Relaxed structures from a DFT study of Zn on Ga's site at the perfect screw dislocation in GaAs (F-43m)

They can include metastable forms and reference structures, such as a clean host or a free molecule. Learned potentials proposed many of the starting structures, and made any amorphous part.

The defect in the dipole's cell (As288Ga287Zn, charge -1), relaxed in r2SCAN:
576
Lattice="21.2493 -19.6576 2.0034 20.655 19.6576 -2.0062 0 0 16.0337" pbc="T T T"
Ga 30.106 10.234 -0.972
As 27.775 9.469 -0.756
Ga 13.841 6.89 -0.674
As 13.844 9.343 -0.743
As 25.468 6.18 -0.563
Ga 16.158 10.179 -0.595
Ga 23.127 10.26 -0.568
As 16.154 12.634 -0.559
Ga 25.431 13.559 -0.594
As 18.513 6.123 -0.502
Ga 20.826 6.963 -0.485
As 20.813 9.42 -0.528
As 23.115 12.718 -0.507
Ga 18.463 13.476 -0.472
Ga 18.544 3.67 -0.357
As 18.439 15.93 -0.326
Ga 20.738 16.785 -0.296
Ga 40.728 0.402 0.025
As 20.662 19.234 -0.032
Ga 5.789 0.486 0.111
Zn 29.98 0.574 0.223
As 25.698 -3.661 0.387
Ga 14.122 -2.954 0.382
As 5.688 2.925 0.384
Ga 35.961 3.6 0.429
Ga 28.006 -2.786 0.466
As 33.659 2.723 0.594
Ga 8.003 3.7 0.619
As 11.853 -3.881 0.693
As 8.009 6.165 0.733
As 30.402 -6.941 0.84
Ga 11.81 -6.297 0.773
Ga 31.284 6.954 0.905
As 10.335 9.405 0.984
As 31.29 9.414 0.982
As 9.459 -6.967 1.119
Ga 10.33 6.945 1.063
Ga 32.709 -6.136 1.201
As 28.94 6.25 1.214
Ga 12.667 10.179 1.212
As 32.692 -3.657 1.294
As 12.728 2.786 1.332
Ga 28.97 3.82 1.265
Ga 26.617 10.281 1.292
As 15.019 6.091 1.377
Ga 24.308 6.996 1.449
As 17.326 9.378 1.427
As 24.298 9.454 1.421
As 26.616 12.743 1.363
Ga 14.979 13.453 1.43
Ga 7.041 -2.766 1.527
Ga 15.033 3.634 1.523
As 21.994 6.154 1.527
Ga 17.335 6.922 1.478
Ga 19.639 10.217 1.477
As 19.626 12.672 1.526
Ga 21.936 13.515 1.522
As 4.74 -3.638 1.584
Ga 35.023 -2.921 1.584
As 26.671 2.902 1.577
As 10.712 -0.566 1.66
As 19.713 2.85 1.684
Ga 22.019 3.697 1.669
As 21.9 15.968 1.679
As 34.877 -0.479 1.895
Ga 12.946 0.371 1.918
Ga 26.607 0.428 1.914
As 17.503 -0.453 2.026
As 24.334 -0.396 1.994
Ga 2.282 0.44 2.003
Ga 19.797 0.403 1.973
Ga 37.201 0.372 2.001
As 6.958 -0.33 2.095
As 20.005 -16.806 2.292
Ga 22.306 -15.952 2.307
As 22.195 -3.692 2.288
Ga 17.57 -2.904 2.275
Ga 24.498 -2.835 2.324
As 22.282 -13.498 2.444
As 19.919 -6.989 2.442
Ga 22.23 -6.144 2.445
As 15.269 -3.751 2.404
As 37.161 2.813 2.384
Ga 4.532 3.734 2.406
Ga 17.618 -12.747 2.492
Ga 24.593 -12.659 2.517
As 17.616 -10.287 2.543
As 24.592 -10.202 2.547
Ga 19.929 -9.445 2.492
Ga 15.278 -6.205 2.539
As 15.305 -13.588 2.589
As 26.91 -6.902 2.605
As 29.263 -3.619 2.606
Ga 10.611 -2.913 2.612
Ga 26.905 -9.355 2.679
As 9.176 3.016 2.721
Ga 32.454 3.617 2.734
Ga 12.964 -9.476 2.76
As 12.968 -7.026 2.773
Ga 29.24 -6.081 2.785
Ga 30.054 0.547 2.79
As 32.471 6.09 2.833
Ga 30.111 10.247 3.039
Ga 9.076 0.611 3.067
As 11.523 6.111 3.137
As 33.918 -7.029 3.2
Ga 8.289 -6.099 3.188
As 30.114 2.969 3.228
Ga 11.525 3.644 3.23
Ga 13.843 6.919 3.337
Ga 27.785 7.006 3.271
As 13.833 9.38 3.268
As 27.783 9.465 3.269
As 8.314 -3.627 3.361
Ga 31.558 -2.879 3.354
As 25.469 6.186 3.448
Ga 16.153 10.192 3.413
Ga 23.124 10.252 3.441
As 16.144 12.647 3.448
Ga 25.427 13.55 3.407
As 18.506 6.112 3.506
Ga 20.82 6.956 3.521
As 20.81 9.412 3.479
As 23.114 12.709 3.499
Ga 18.455 13.485 3.537
As 36.219 -3.752 3.568
Ga 3.544 -2.832 3.647
As 16.22 2.81 3.587
Ga 25.499 3.728 3.562
Ga 38.518 -2.904 3.695
As 23.19 2.888 3.692
Ga 18.532 3.656 3.652
As 18.426 15.94 3.685
Ga 20.726 16.792 3.717
As 38.45 -0.453 3.942
As 27.926 -0.323 3.893
As 3.387 -0.393 3.989
As 20.956 -0.424 4.004
Ga 16.265 0.371 3.969
Ga 23.235 0.437 3.976
Ga 40.742 0.402 3.999
As 20.636 19.241 3.991
As 13.936 -0.482 4.07
Ga 33.867 0.348 4.052
Ga 5.654 0.442 4.075
As 23.48 -16.769 4.287
Ga 18.816 -16.001 4.327
As 18.736 -3.727 4.294
Ga 21.037 -2.873 4.264
As 31.624 -0.552 4.321
Ga 18.759 -6.181 4.441
As 25.691 -3.639 4.391
Ga 14.078 -2.926 4.389
Ga 27.99 -2.75 4.439
As 5.709 2.91 4.394
As 18.797 -13.544 4.474
As 25.761 -13.471 4.528
Ga 21.108 -12.698 4.457
As 21.102 -10.241 4.498
Ga 23.417 -9.398 4.534
As 16.45 -7.023 4.529
As 23.409 -6.941 4.475
Ga 35.97 3.625 4.454
Ga 14.136 -12.77 4.64
Ga 16.452 -9.479 4.564
Ga 25.725 -6.094 4.564
As 33.669 2.774 4.636
Ga 28.074 -12.649 4.699
As 14.142 -10.314 4.712
As 28.076 -10.198 4.705
As 11.744 -3.661 4.679
Ga 7.997 3.836 4.68
Ga 11.758 -6.147 4.774
As 7.988 6.258 4.757
Ga 30.402 -9.415 4.936
As 30.412 -6.963 4.852
Ga 31.28 6.929 4.902
As 10.339 9.416 4.994
As 31.286 9.395 4.984
As 9.45 -6.945 5.136
Ga 10.334 6.959 5.07
Ga 32.763 -6.286 5.199
As 28.961 6.152 5.232
As 32.8 -3.873 5.273
Ga 28.969 3.677 5.328
Ga 12.667 10.187 5.253
Ga 26.605 10.288 5.297
As 12.721 2.736 5.37
As 15.014 6.073 5.38
As 17.325 9.375 5.43
As 24.293 9.448 5.431
As 26.599 12.742 5.374
Ga 7.06 -2.809 5.5
Ga 15.03 3.609 5.538
As 21.988 6.156 5.535
Ga 17.33 6.916 5.485
Ga 24.302 6.99 5.459
Ga 19.639 10.216 5.482
As 19.631 12.674 5.529
Ga 14.981 13.449 5.453
Ga 21.942 13.519 5.526
As 4.746 -3.654 5.583
Ga 35.069 -2.952 5.59
As 26.646 2.918 5.587
Ga 9.04 0.558 5.673
As 19.713 2.85 5.689
Ga 22.019 3.701 5.672
As 21.912 15.976 5.679
As 35.13 -0.504 5.931
Ga 26.749 0.473 5.864
As 17.496 -0.461 5.974
As 6.833 -0.387 6.024
As 24.438 -0.379 5.994
Ga 2.275 0.441 6.047
Ga 19.779 0.4 5.952
Ga 37.371 0.373 6.013
Ga 12.851 0.33 6.133
As 20.004 -16.808 6.294
Ga 22.305 -15.959 6.309
As 22.209 -3.682 6.305
Ga 17.56 -2.909 6.27
Ga 24.514 -2.821 6.341
As 22.285 -13.503 6.45
As 15.261 -3.761 6.384
As 37.19 2.809 6.385
Ga 4.529 3.732 6.388
Ga 17.623 -12.737 6.503
Ga 24.595 -12.66 6.526
Ga 19.933 -9.438 6.503
As 19.926 -6.982 6.456
Ga 15.274 -6.216 6.534
Ga 22.238 -6.137 6.457
As 15.311 -13.572 6.61
As 17.62 -10.279 6.556
As 24.589 -10.206 6.554
As 26.901 -6.924 6.607
As 29.227 -3.646 6.587
Ga 12.957 -9.486 6.732
Ga 26.907 -9.38 6.681
As 12.957 -7.029 6.72
As 9.171 2.871 6.653
Ga 29.222 -6.1 6.781
Ga 10.609 -3.014 6.826
Ga 32.428 3.628 6.779
As 32.457 6.098 6.849
As 31.661 -0.591 6.941
Ga 30.106 10.23 7.043
As 10.696 -0.588 7.083
As 11.508 6.103 7.14
Ga 8.267 -6.107 7.209
Ga 31.568 -3.011 7.17
Ga 11.48 3.642 7.205
Ga 27.777 7.013 7.244
As 33.914 -7.021 7.268
As 30.121 2.853 7.327
Ga 13.841 6.889 7.342
As 13.845 9.341 7.272
As 27.776 9.463 7.259
As 8.271 -3.649 7.402
Ga 16.158 10.178 7.422
Ga 23.126 10.26 7.449
Ga 25.429 13.561 7.422
As 18.513 6.124 7.514
As 25.468 6.178 7.454
Ga 20.825 6.964 7.531
As 20.812 9.42 7.489
As 16.155 12.633 7.457
As 23.114 12.718 7.51
Ga 18.464 13.476 7.544
As 36.216 -3.758 7.603
Ga 3.56 -2.823 7.648
As 16.243 2.817 7.603
Ga 25.492 3.721 7.601
Ga 38.513 -2.907 7.718
As 23.181 2.887 7.698
Ga 18.544 3.671 7.659
As 18.441 15.93 7.69
Ga 20.739 16.785 7.72
Ga 33.802 0.317 7.872
Ga 23.233 0.436 7.949
As 38.452 -0.46 8.013
As 3.486 -0.379 8.001
As 20.934 -0.419 7.996
As 27.792 -0.388 7.975
Ga 16.427 0.381 7.973
Ga 40.731 0.402 8.038
As 20.664 19.234 7.983
As 14.186 -0.504 8.057
Ga 5.789 0.486 8.127
As 23.472 -16.766 8.298
Ga 18.831 -15.991 8.336
As 18.722 -3.72 8.299
Ga 21.025 -2.868 8.268
Ga 30.007 0.542 8.35
Ga 18.75 -6.176 8.448
As 25.701 -3.654 8.405
Ga 14.121 -2.955 8.399
As 5.687 2.925 8.4
Ga 35.974 3.604 8.447
As 18.806 -13.538 8.48
As 25.763 -13.47 8.539
Ga 21.115 -12.696 8.463
As 21.107 -10.241 8.505
Ga 23.419 -9.4 8.543
As 16.438 -7.016 8.538
As 23.411 -6.946 8.485
Ga 28.019 -2.807 8.49
Ga 16.443 -9.474 8.574
Ga 25.727 -6.106 8.572
As 33.671 2.731 8.62
Ga 8.003 3.699 8.636
Ga 14.125 -12.753 8.653
Ga 28.071 -12.627 8.743
As 14.122 -10.287 8.721
As 28.077 -10.179 8.731
As 11.852 -3.882 8.709
Ga 11.809 -6.298 8.789
As 8.009 6.164 8.75
Ga 30.41 -9.405 8.948
As 30.405 -6.943 8.856
Ga 31.286 6.949 8.92
As 10.336 9.402 9.001
As 31.29 9.411 8.998
As 9.459 -6.97 9.135
Ga 10.33 6.943 9.081
Ga 32.717 -6.149 9.22
As 28.941 6.248 9.229
Ga 12.669 10.171 9.229
As 32.704 -3.672 9.312
As 12.728 2.786 9.348
Ga 28.961 3.822 9.304
Ga 26.616 10.282 9.305
As 15.019 6.091 9.393
As 17.326 9.378 9.444
As 24.297 9.453 9.437
As 26.615 12.744 9.378
Ga 14.983 13.449 9.448
Ga 7.04 -2.765 9.543
Ga 15.033 3.634 9.54
As 21.993 6.155 9.543
Ga 17.335 6.922 9.495
Ga 24.307 6.994 9.466
Ga 19.639 10.217 9.494
As 19.626 12.673 9.544
Ga 21.935 13.515 9.539
As 4.739 -3.637 9.6
Ga 35.034 -2.927 9.602
As 26.668 2.904 9.599
As 10.711 -0.566 9.676
As 19.714 2.851 9.7
Ga 22.019 3.698 9.686
As 21.899 15.968 9.697
As 34.906 -0.482 9.925
Ga 12.945 0.37 9.935
Ga 26.619 0.433 9.931
As 17.502 -0.453 10.042
As 24.345 -0.395 10.007
Ga 2.284 0.441 10.018
Ga 19.796 0.403 9.99
Ga 37.224 0.373 10.02
As 6.957 -0.33 10.111
As 20.006 -16.806 10.307
Ga 22.307 -15.951 10.323
As 22.198 -3.69 10.306
Ga 17.57 -2.904 10.292
Ga 24.503 -2.835 10.345
As 15.268 -3.752 10.42
As 37.169 2.814 10.402
Ga 4.532 3.734 10.423
As 22.283 -13.497 10.46
Ga 17.621 -12.745 10.508
Ga 24.594 -12.658 10.533
Ga 19.93 -9.444 10.508
As 19.921 -6.987 10.459
Ga 22.232 -6.142 10.462
As 15.307 -13.587 10.607
As 17.617 -10.286 10.559
As 24.593 -10.201 10.563
As 26.912 -6.9 10.623
Ga 15.278 -6.206 10.556
As 29.271 -3.621 10.632
Ga 10.611 -2.913 10.629
Ga 26.907 -9.355 10.696
As 9.176 3.015 10.738
Ga 12.963 -9.478 10.776
As 12.967 -7.027 10.79
Ga 29.245 -6.088 10.802
Ga 32.476 3.633 10.761
Ga 30.036 0.607 10.942
As 32.475 6.102 10.853
Ga 9.075 0.61 11.084
Ga 30.111 10.249 11.054
As 33.923 -7.039 11.218
Ga 8.288 -6.099 11.203
Ga 11.525 3.643 11.247
As 11.523 6.11 11.154
As 30.128 3.017 11.273
Ga 27.781 7.016 11.285
As 13.833 9.378 11.287
As 27.781 9.471 11.281
As 8.314 -3.627 11.377
Ga 31.577 -2.913 11.375
Ga 13.843 6.918 11.355
Ga 16.154 10.19 11.431
Ga 25.427 13.55 11.423
As 18.506 6.112 11.522
As 25.469 6.184 11.465
Ga 20.82 6.956 11.538
As 20.81 9.412 11.496
Ga 23.124 10.252 11.457
As 16.145 12.645 11.467
As 23.114 12.709 11.515
As 36.225 -3.757 11.586
As 16.219 2.811 11.604
Ga 25.499 3.725 11.592
Ga 18.456 13.484 11.555
Ga 38.523 -2.905 11.712
Ga 3.543 -2.831 11.664
As 23.189 2.888 11.709
Ga 18.532 3.656 11.669
As 18.426 15.939 11.704
Ga 20.726 16.792 11.735
As 27.914 -0.326 11.921
As 38.462 -0.454 11.962
As 3.386 -0.392 12.007
As 20.959 -0.423 12.017
Ga 16.265 0.372 11.985
Ga 23.24 0.438 11.993
Ga 40.751 0.403 12.016
As 20.637 19.241 12.011
As 13.936 -0.481 12.086
Ga 5.653 0.442 12.092
Ga 33.91 0.37 12.07
As 23.48 -16.769 12.303
Ga 18.823 -15.999 12.344
As 18.737 -3.726 12.31
Ga 21.038 -2.872 12.281
As 31.686 -0.578 12.327
As 25.697 -3.634 12.411
Ga 14.078 -2.926 12.406
As 5.709 2.91 12.411
As 18.8 -13.542 12.49
As 25.761 -13.471 12.544
Ga 21.111 -12.696 12.474
As 21.104 -10.239 12.514
As 16.451 -7.021 12.545
As 23.412 -6.939 12.491
Ga 18.76 -6.18 12.457
Ga 28.005 -2.763 12.476
Ga 35.978 3.63 12.472
Ga 16.454 -9.476 12.581
Ga 23.419 -9.396 12.551
Ga 25.728 -6.092 12.582
Ga 14.142 -12.764 12.659
Ga 28.074 -12.65 12.715
As 14.144 -10.31 12.729
As 28.076 -10.199 12.722
As 11.744 -3.66 12.695
As 33.679 2.786 12.664
Ga 7.997 3.836 12.697
Ga 11.758 -6.146 12.79
As 7.987 6.258 12.774
As 30.411 -6.965 12.871
Ga 31.282 6.942 12.924
Ga 30.402 -9.418 12.953
As 10.339 9.415 13.012
As 31.287 9.405 13
Ga 10.334 6.959 13.087
As 9.45 -6.944 13.151
Ga 32.766 -6.301 13.216
As 28.957 6.18 13.245
As 32.81 -3.891 13.294
Ga 12.666 10.186 13.272
Ga 26.605 10.29 13.313
As 12.721 2.736 13.387
Ga 28.967 3.719 13.38
As 15.014 6.073 13.398
As 17.325 9.374 13.448
As 24.293 9.449 13.446
As 26.6 12.743 13.39
Ga 7.06 -2.808 13.517
Ga 17.331 6.916 13.503
Ga 24.302 6.99 13.477
Ga 19.64 10.216 13.5
As 19.631 12.674 13.547
Ga 14.98 13.449 13.47
Ga 21.942 13.519 13.544
As 4.746 -3.653 13.6
Ga 35.074 -2.954 13.605
As 26.652 2.917 13.611
Ga 15.03 3.609 13.555
As 21.989 6.155 13.551
Ga 9.04 0.558 13.69
As 19.712 2.851 13.705
Ga 22.018 3.7 13.69
As 21.912 15.976 13.697
As 35.145 -0.508 13.949
Ga 26.754 0.471 13.926
As 17.498 -0.46 13.989
As 6.832 -0.387 14.042
As 24.437 -0.378 14.008
Ga 19.781 0.401 13.966
Ga 37.38 0.375 14.031
Ga 12.851 0.33 14.15
Ga 2.276 0.441 14.066
As 20.006 -16.808 14.312
Ga 22.307 -15.958 14.326
As 22.21 -3.681 14.32
Ga 17.561 -2.908 14.286
As 15.261 -3.759 14.401
Ga 24.515 -2.82 14.362
As 37.192 2.81 14.405
Ga 4.529 3.732 14.405
As 22.285 -13.503 14.467
Ga 17.626 -12.734 14.52
Ga 24.596 -12.66 14.543
Ga 19.935 -9.437 14.52
As 19.927 -6.981 14.472
Ga 22.238 -6.136 14.474
As 15.315 -13.567 14.628
As 17.622 -10.276 14.573
As 24.588 -10.206 14.571
As 26.9 -6.925 14.625
Ga 15.276 -6.213 14.55
As 29.231 -3.645 14.612
Ga 12.96 -9.48 14.749
Ga 26.907 -9.38 14.698
As 12.959 -7.025 14.736
As 9.17 2.871 14.67
Ga 29.22 -6.097 14.799
Ga 10.609 -3.013 14.842
Ga 32.411 3.657 14.807
As 31.619 -0.581 14.894
As 32.467 6.12 14.867
As 10.696 -0.588 15.1
Ga 8.268 -6.106 15.225
Ga 31.579 -2.991 15.171
Ga 11.48 3.642 15.222
As 11.508 6.104 15.157
As 33.913 -7.022 15.289
As 30.13 2.872 15.321
Ga 27.776 7.021 15.267
As 8.271 -3.648 15.418
As 36.213 -3.758 15.623
As 16.243 2.817 15.62
Ga 25.491 3.721 15.62
Ga 38.51 -2.907 15.737
Ga 3.56 -2.824 15.666
As 23.179 2.887 15.714
Ga 33.765 0.304 15.857
As 38.449 -0.46 16.035
As 3.486 -0.38 16.02
As 20.933 -0.419 16.011
As 27.794 -0.381 16.018
Ga 16.429 0.381 15.989
Ga 23.232 0.435 15.965
As 14.187 -0.503 16.074
As 23.472 -16.766 16.316
As 18.722 -3.719 16.315
Ga 21.025 -2.867 16.284
Ga 18.832 -15.991 16.354
As 18.806 -13.538 16.498
Ga 21.114 -12.697 16.48
As 21.105 -10.242 16.522
As 23.407 -6.949 16.501
Ga 18.751 -6.174 16.465
As 25.763 -13.47 16.556
Ga 16.446 -9.469 16.591
Ga 23.417 -9.402 16.56
As 16.44 -7.012 16.555
Ga 25.721 -6.108 16.589
Ga 14.132 -12.741 16.67
As 14.127 -10.278 16.738
As 28.076 -10.179 16.748
Ga 28.071 -12.627 16.76
Ga 30.409 -9.403 16.965
